Computed values

At the rev-vdW-DF2 level, Co on W's site beside an adatom of H in free-standing monolayer 2H-WSe2 (remark: not checked against measurements) shows a binding energy of the complex (neutral pair from neutral constituents, energy cost of separating the pair) of 2.03 eV.